Computed values

* Ag2CuNi (space group Cmmm), 1 + 1 superlattice: WC mean atomic volume 13.9 Å3/atom